Simulation summary

At the r2SCAN level, a slab cut parallel to the (11-20) plane of As1 Ni1 (~7 Å thick, outermost Ni replaced by Co) shows a density of states within about 0.2 eV of the Fermi level of 0.527 states/eV per atom. According to HSE06, a neutral Te-on-Bi antisite in a sheet of Bi2Sb2SeTe5 (20-atom cell) (remark: doubtful) has a work function of 4.71 eV. At the PBE level, the (11-20) surface plane of Al1 As1 B1 Sb1 [R3m, No. 160] (thickness t = 5.8 Å) shows a work function of 4.92 eV. At the PET-OMat-S (machine-learned potential) level, a sheet of TiS2 [P-3m1] (1 layer) (remark: doubtful: it includes the strain energy of another functional's geometry) shows an energy of formation of -1.29 eV/atom. According to MACE-MPA-0+D3(BJ) (machine-learned potential), the (010) surface plane of O5 Ta2 [Cmmm, No. 65] (thickness t = 19.5 Å) has a surface energy of 0.92 J/m2. At the r2SCAN level, Ti4AlSi3 [Pm] shows a density of states within about 0.4 eV of the Fermi level of 0.478 states/eV per atom. At the revPBE level, the (0001) surface plane of Ge [P63/mmc, No. 194] (thickness t = 7.4 Å) (remark: doubtful: it includes the strain energy of another functional's geometry) shows a surface energy of 0.35 J/m2. When Ge (Fd-3m) is measured, the surface energy is 1.06 J/m² ({111} implied). According to PBE, the (11-20) surface plane of C1 N1 Nb1 Ti1 [R3m, No. 160] (thickness t = 7.7 Å) (remark: doubtful: it includes the strain energy of another functional's geometry) has a surface energy of 2.94 J/m2. According to PBE, a neutral C-on-N antisite in W2Cr2CN [P4mm] (24-atom cell, from the pure elements) has a defect formation energy of 0.36 eV. According to HSEsol, the (001) surface of rock-salt LiCl [Fm-3m] (7.6 Å film) has a calculated smallest direct gap of 7.096 eV. Experiment gives bulk LiCl (NaCl structure, Fm-3m) a band gap of 9.5 eV (approximate value). At the PBE level, the (100) surface plane of Au [I4/mmm, No. 139] (thickness t = 15.2 Å) (remark: doubtful: it includes the strain energy of another functional's geometry) shows a surface energy of 0.97 J/m2. Experiment gives Au (Fm-3m) a mean surface energy of 1.4 J/m² (solid-vapor). According to MS2, the (001) surface plane of powellite (CaMoO4) (thickness t = 11.6 Å) has an electron affinity of 4.18 eV. At the PBEsol level, a neutral H interstitial in CaHgBi [F-43m] (24-atom cell) shows a largest shift of a host atom of 0.413 Å. At the PBEsol level, the (11-20) surface plane of C1 N1 Nb1 V1 [P3m1, No. 156] (thickness t = 8.7 Å) shows a surface energy of 2.89 J/m2. At the HSE06@PBE level, a 2D slab of Br1 I1 Pb1 [P3m1, No. 156] (2-layer slab) (remark: doubtful) shows an ionization energy of 7.32 eV. At the PBE level, Va_Si^{0} (site 1 of 2) in Hf1 O8 Si2 Zr1 [I-4m2, No. 119] (pure-element reservoirs, 36-atom supercell) shows a defect formation energy of 14.70 eV.